PET-MAD-S 1.6 (machine-learned potential) predicts that cubic Cs2HfF6 (cesium hexafluorohafnate) [Fm-3m] has a longitudinal speed of sound in a polycrystal of 2.364 km/s, a transverse speed of sound in a polycrystal of 1.193 km/s and an elastic Debye temperature of 143.8 K.

hybrid DFT (HSE06) gives orthorhombic titanium molybdenum silicide (Ti3MoSi2) [Fmm2] a longitudinal speed of sound in a polycrystal of 7.987 km/s, a transverse speed of sound in a polycrystal of 4.795 km/s and an elastic Debye temperature of 642.0 K.

DFT (PBEsol) predicts that NbAg2Au2 [Cm] has a longitudinal speed of sound in a polycrystal of 3.958 km/s, a transverse speed of sound in a polycrystal of 1.698 km/s and an elastic Debye temperature of 222.8 K.

MACE-MPA-0 (machine-learned potential) gives orthorhombic Ga6NPSb4 [C222] a longitudinal speed of sound in a polycrystal of 4.113 km/s, a transverse speed of sound in a polycrystal of 2.121 km/s and an elastic Debye temperature of 243.2 K.

DFT (r2SCAN) predicts that triclinic Cl2I4SnZr [P-1] has a longitudinal speed of sound in a polycrystal of 2.384 km/s, a transverse speed of sound in a polycrystal of 1.374 km/s and an elastic Debye temperature of 135.4 K.

PET-OMAD-S (machine-learned potential) predicts that cubic titanium osmium telluride (TiOsTe) [F-43m] has a longitudinal speed of sound in a polycrystal of 4.657 km/s, a transverse speed of sound in a polycrystal of 1.775 km/s and an elastic Debye temperature of 224.1 K.

DFT (PBEsol) gives MgCd2ZnTe4 [Pmm2] a longitudinal speed of sound in a polycrystal of 3.416 km/s, a transverse speed of sound in a polycrystal of 1.689 km/s and an elastic Debye temperature of 177.2 K.

DFT (PBEsol) gives orthorhombic intermetallic LaCuGaAl2 [Imm2] a longitudinal speed of sound in a polycrystal of 5.289 km/s, a transverse speed of sound in a polycrystal of 3.085 km/s and an elastic Debye temperature of 382.1 K.

DFT (PBEsol) predicts that cubic NiS (nickel(II) sulfide) [F-43m] has a longitudinal speed of sound in a polycrystal of 5.525 km/s, a transverse speed of sound in a polycrystal of 1.960 km/s and an elastic Debye temperature of 267.0 K. Experimentally, NiS (phase not stated) has a Debye temperature of 287 K (calorimetric, from heat capacity near 40 K, apparently counted per formula unit rather than per atom).

SevenNet-0 (machine-learned potential) predicts that cubic intermetallic YTiPdCu [F-43m] (remark: doubtful: the cell is unstable against strain in DFT) has a longitudinal speed of sound in a polycrystal of 3.957 km/s, a transverse speed of sound in a polycrystal of 1.245 km/s and an elastic Debye temperature of 159.8 K.

DFT (r2SCAN) predicts that CuNb2O6 [P-1] (remark: not the ground state) has a longitudinal speed of sound in a polycrystal of 5.932 km/s, a transverse speed of sound in a polycrystal of 3.206 km/s and an elastic Debye temperature of 460.2 K.

DFT (PBEsol) predicts that orthorhombic intermetallic Mo3CuAl2 [Amm2] has a longitudinal speed of sound in a polycrystal of 6.046 km/s, a transverse speed of sound in a polycrystal of 3.015 km/s and an elastic Debye temperature of 413.6 K.

PET-OMAD-S (machine-learned potential) gives ScIrSn [F-43m] a longitudinal speed of sound in a polycrystal of 4.070 km/s, a transverse speed of sound in a polycrystal of 1.680 km/s and an elastic Debye temperature of 205.9 K.

DFT (PBEsol) predicts that rhombohedral AsBeK2PRb2 [R3m] has a longitudinal speed of sound in a polycrystal of 3.225 km/s, a transverse speed of sound in a polycrystal of 1.643 km/s and an elastic Debye temperature of 168.6 K.

DFT (PBEsol) predicts that KNa2N9 [C2/m] has a longitudinal speed of sound in a polycrystal of 4.098 km/s, a transverse speed of sound in a polycrystal of 1.807 km/s and an elastic Debye temperature of 240.2 K.

MACE-MPA-0 (machine-learned potential) gives cubic intermetallic TiMnRhPb [F-43m] a longitudinal speed of sound in a polycrystal of 4.032 km/s, a transverse speed of sound in a polycrystal of 1.859 km/s and an elastic Debye temperature of 244.6 K.

PET-MAD-S 1.6 (machine-learned potential) predicts that cubic potassium strontium mercury antimonide (KSrHgSb) [F-43m] has a longitudinal speed of sound in a polycrystal of 2.848 km/s, a transverse speed of sound in a polycrystal of 1.621 km/s and an elastic Debye temperature of 166.6 K.

PET-OMAD-S (machine-learned potential) predicts that cubic intermetallic CuZnIn [F-43m] has a longitudinal speed of sound in a polycrystal of 3.700 km/s, a transverse speed of sound in a polycrystal of 1.571 km/s and an elastic Debye temperature of 203.0 K.

hybrid DFT (HSE06) gives orthorhombic AlGa3NP3 [Pmm2] a longitudinal speed of sound in a polycrystal of 6.812 km/s, a transverse speed of sound in a polycrystal of 3.906 km/s and an elastic Debye temperature of 494.4 K.

DFT (PBEsol) gives monoclinic zirconium scandium carbide (Zr5ScC3) [Cm] a longitudinal speed of sound in a polycrystal of 6.086 km/s, a transverse speed of sound in a polycrystal of 3.521 km/s and an elastic Debye temperature of 454.0 K.

DFT (PBEsol) predicts that orthorhombic ordered SrRu2Si1.5Ge0.5 [Amm2] (remark: doubtful: it relaxed to a cell whose proportions differ from the given one's by over 8%) has a longitudinal speed of sound in a polycrystal of 5.130 km/s, a transverse speed of sound in a polycrystal of 3.105 km/s and an elastic Debye temperature of 390.0 K.

PET-OMat-S (machine-learned potential) predicts that cubic intermetallic TiRu2In [Fm-3m] has a longitudinal speed of sound in a polycrystal of 5.335 km/s, a transverse speed of sound in a polycrystal of 2.617 km/s and an elastic Debye temperature of 349.1 K.

DFT (PBEsol) gives monoclinic ordered PtSi0.25Ge0.75 [Pm] a longitudinal speed of sound in a polycrystal of 4.382 km/s, a transverse speed of sound in a polycrystal of 2.184 km/s and an elastic Debye temperature of 290.4 K.

MACE-MPA-0 (machine-learned potential) gives TaRhCo4 [F-43m] a longitudinal speed of sound in a polycrystal of 5.647 km/s, a transverse speed of sound in a polycrystal of 2.881 km/s and an elastic Debye temperature of 414.3 K.